amorphous HfO2 with 6.7 OH per 100 Å² of surface, PH3 adsorbed, 1.19 nm² supercell by transition-state theory on rev-vdW-DF2//r2SCAN+rVV10 (remark: not checked against measurements; one patch of a glass that a learned potential made) -> Arrhenius activation energy of molecular desorption at 250 °C 0.38 eV, base-10 logarithm of the rate constant for desorption of the intact molecule in s⁻¹ at 150 °C 10.3, base-10 logarithm of the rate constant for desorption of the intact molecule in s⁻¹ at 250 °C 11.2, base-10 logarithm of the rate constant for desorption of the intact molecule in s⁻¹ at 350 °C 11.8, base-10 logarithm of the rate constant for desorption of the intact molecule in s⁻¹ at 450 °C 12.2
bare Ru(0001), triethylaluminium adsorbed, 1.01 nm² cell by transition-state theory on optB88-vdW//r2SCAN+rVV10 (remark: not checked against measurements) -> Arrhenius activation energy of molecular desorption at 250 °C 2.31 eV, base-10 logarithm of the rate constant for desorption of the intact molecule in s⁻¹ at 150 °C -8.1, base-10 logarithm of the rate constant for desorption of the intact molecule in s⁻¹ at 250 °C -2.8, base-10 logarithm of the rate constant for desorption of the intact molecule in s⁻¹ at 350 °C 0.8, base-10 logarithm of the rate constant for desorption of the intact molecule in s⁻¹ at 450 °C 3.3
methyl-terminated amorphous SiO2 with residual OH (2.8 Si-CH3 and 1.4 OH per nm²), a model of SiOCH, methoxytrimethylsilane adsorbed, 1.45 nm² supercell by transition-state theory on r2SCAN+rVV10 (remark: not checked against measurements; one patch of a glass that a learned potential made; the slab may have a lower form) -> Arrhenius activation energy of molecular desorption at 250 °C 0.78 eV, lg(A/s⁻¹) for desorption of the undissociated molecule, T = 250 °C 18.2, base-10 logarithm of the rate constant for desorption of the intact molecule in s⁻¹ at 150 °C 8.9, base-10 logarithm of the rate constant for desorption of the intact molecule in s⁻¹ at 250 °C 10.7, base-10 logarithm of the rate constant for desorption of the intact molecule in s⁻¹ at 350 °C 11.9, base-10 logarithm of the rate constant for desorption of the intact molecule in s⁻¹ at 450 °C 12.7
W (110), bare, trichloro(cyclopentadienyl)hafnium adsorbed on a full inhibitor layer of aniline (bound by aniline → C6H6N* + ½ H2; 2.0 per nm²), less one molecule per cell,, 1.48 nm² supercell by transition-state theory on rev-vdW-DF2//r2SCAN+rVV10 (remark: not checked against measurements; with estimated vibrations) -> Arrhenius activation energy of molecular desorption at 250 °C 2.24 eV, base-10 logarithm of the rate constant for desorption of the intact molecule in s⁻¹ at 150 °C -8.0, base-10 logarithm of the rate constant for desorption of the intact molecule in s⁻¹ at 250 °C -2.9, base-10 logarithm of the rate constant for desorption of the intact molecule in s⁻¹ at 350 °C 0.6
amorphous Si3N4 with 4.3 NH2 and 4.3 NH per 100 Å² of surface, (1-ethyl-1,4-cyclohexadiene)(ethylbenzene)ruthenium adsorbed, 1.16 nm² supercell by transition-state theory on rev-vdW-DF2//r2SCAN+rVV10 (remark: not checked against measurements; crowded by its periodic images; one patch of a glass that a learned potential made; the slab has a lower form) -> Arrhenius activation energy of molecular desorption at 250 °C 0.77 eV, base-10 logarithm of the rate constant for desorption of the intact molecule in s⁻¹ at 150 °C 8.9, base-10 logarithm of the rate constant for desorption of the intact molecule in s⁻¹ at 250 °C 10.7, base-10 logarithm of the rate constant for desorption of the intact molecule in s⁻¹ at 350 °C 11.9, base-10 logarithm of the rate constant for desorption of the intact molecule in s⁻¹ at 450 °C 12.7
amorphous Al2O3 with 7.2 OH per 100 Å² of surface, MoO2Cl2 adsorbed on a full inhibitor layer of butyl(dimethylamino)dimethylsilane (bound by SiMe2(nBu)(NMe2) + H* → SiC6H15* + C2H7N; 2.7 per nm²), less one molecule per cell,, 1.11 nm² supercell by transition-state theory on optB88-vdW//r2SCAN+rVV10 (remark: not checked against measurements; one patch of a glass that a learned potential made; the reference layer relaxed to a lower form; the slab has a lower form; with estimated vibrations) -> Arrhenius activation energy of molecular desorption at 400 °C 0.96 eV, base-10 logarithm of the rate constant for desorption of the intact molecule in s⁻¹ at 250 °C 9.0, base-10 logarithm of the rate constant for desorption of the intact molecule in s⁻¹ at 400 °C 11.1, base-10 logarithm of the rate constant for desorption of the intact molecule in s⁻¹ at 550 °C 12.4